Calculated properties

At the RPBE//rev-vdW-DF2 level, the reaction Ru(cod)(CO)3* → Ru(CO)3* + cod* on Ru(0001) precovered with 7.5 NH per nm² (1.59 nm² cell, cod: 1,5-cyclooctadiene) (remark: it may split as it lands; the layer has a lower arrangement that the search missed; only an estimate, as no saddle converged; the reactant is unbound in this method, so this means little) shows an E<sub>TS</sub> − E<sub>IS</sub>, with the adsorbed reactant as initial state of 1.10 eV.

At the r²SCAN+rVV10//rev-vdW-DF2 level, SiF<sub>3</sub>* → SiF<sub>2</sub>* + F* on Ir(100) (remark: the same calculation in rev-vdW-DF2 missed its lab check) shows an E<sub>TS</sub> − E<sub>IS</sub>, with the adsorbed reactant as initial state of 1.29 eV.

According to rev-vdW-DF2, the reaction Cu(hfac)(cod)* → Cu(CF3C(O)CC(CF3)O)(cod)* + H* on Al-terminated θ-CuAl2(001) precovered with 1.6 hfac per nm² (1.83 nm² cell, cod: 1,5-cyclooctadiene, hfac: hexafluoroacetylacetonate) (remark: this method missed its lab check on clean surfaces' barriers; the surface itself rearranges; the layer rearranges into a higher form than its reference, and a lower one may exist; an adsorbed state may be short-lived; it may split as it lands) has an E<sub>TS</sub> − E<sub>IS</sub>, with the adsorbed reactant as initial state of 2.19 eV.

At the r²SCAN+rVV10//rev-vdW-DF2 level, NbF<sub>5</sub>(ads) → NbF<sub>4</sub>(ads) + F(ads) on NbSi<sub>2</sub>(10-12) (Si termination, H precoverage 9.8 nm⁻²) (1.53 nm² cell) (remark: the same calculation in rev-vdW-DF2 missed its lab check on clean surfaces' barriers; it may split as it lands; the layer rearranges into a higher form than its reference, and a lower one may exist) shows an E<sub>TS</sub> − E<sub>IS</sub>, with the adsorbed reactant as initial state of 0.39 eV.

According to r²SCAN+rVV10//rev-vdW-DF2, the reaction AlCl3* → AlCl2* + Cl* on Rh(100) (remark: the same calculation in rev-vdW-DF2 missed its lab check; it probably has a faster way to split) has an E<sub>TS</sub> − E<sub>IS</sub>, with the adsorbed reactant as initial state of 0.11 eV and an E<sub>TS</sub> relative to the gas-phase reactant of -2.72 eV.

At the RPBE//rev-vdW-DF2 level, the reaction Ti(cyclo[CCHCHCHCH])Cl3* → TiCl3* + cyclo[CCHCHCHCH]* on Si-terminated C49-TiSi2(021) (axes a < c < b) (remark: the saddle has no imaginary mode on a rigid slab; a much lower path may exist; DFT didn't follow the whole path) shows an E<sub>TS</sub> − E<sub>IS</sub>, with the adsorbed reactant as initial state of 1.45 eV.

According to RPBE//rev-vdW-DF2, the reaction Ni(CH2CHCH2)(Cp)* → Ni(Cp)* + CH2CHCH2* on Si-terminated NiSi2(111) precovered with 5.2 CH3 per nm² (1.15 nm² cell) (remark: DFT didn't follow the whole path; the reactant is unbound in this method, so this means little) has an E<sub>TS</sub> − E<sub>IS</sub>, with the adsorbed reactant as initial state of 0.33 eV.

According to RPBE//rev-vdW-DF2, the reaction CH3C(CH3)CH3* → CH3C(CH2)CH3* + H* on Al/Ru-terminated RuAl(110) has an E<sub>TS</sub> − E<sub>IS</sub>, with the adsorbed reactant as initial state of 0.02 eV.

According to optB88-vdW//rev-vdW-DF2, the reaction Ti(N(CH3)2)3(Cp)* → Ti(CH3NCH2)(N(CH3)2)2(Cp)* + H* on N/Ti-terminated TiN(100) (remark: the same calculation in rev-vdW-DF2 missed its lab check; the barrier may be too low, as DFT didn't follow the whole path) has an E<sub>TS</sub> − E<sub>IS</sub>, with the adsorbed reactant as initial state of 0.93 eV and an E<sub>TS</sub> relative to the gas-phase reactant of -0.45 eV.

At the r²SCAN+rVV10//rev-vdW-DF2 level, the reaction AlCpCl* → AlCl* + (Cp)* on Al-terminated Ni2Al3(10-11) (remark: the same calculation in rev-vdW-DF2 missed its lab check; the saddle has no imaginary mode on a rigid slab) shows an E<sub>TS</sub> − E<sub>IS</sub>, with the adsorbed reactant as initial state of 0.53 eV.

At the rev-vdW-DF2 level, Si<sub>3</sub>H<sub>8</sub>(ads) → SiH<sub>3</sub>SiH<sub>2</sub>SiH<sub>2</sub>(ads) + H(ads) on CoSi<sub>2</sub>(111) (Si termination, Cl precoverage 9.0 nm⁻²) (1.12 nm² cell) (remark: this method missed its lab check on clean surfaces' barriers; the surface itself rearranges; the layer rearranges into a higher form than its reference, and a lower one may exist; may include a further rebuilding of the surface; a lower path may have been missed) shows an E<sub>TS</sub> − E<sub>IS</sub>, with the adsorbed reactant as initial state of 1.98 eV, a reverse activation energy relative to the separately adsorbed products of 1.54 eV and an E<sub>TS</sub> relative to the gas-phase reactant of 1.61 eV.

At the rev-vdW-DF2 level, the reaction SiI3N(C(CH3)(NCH(CH3)2))(CH(CH3)2)* → iPr-amd* + SiI3* on Ni/Si-terminated NiSi(010) (axes b < a < c) (iPr-amd: N,N'-diisopropylacetamidinate) (remark: this method missed its lab check; the surface itself rearranges; a lower, chelated state may have been missed; a lower path, on which other bonds change too, may exist; only an estimate, as no saddle converged; further bonds break past the saddle) shows an E<sub>TS</sub> − E<sub>IS</sub>, with the adsorbed reactant as initial state of 0.59 eV.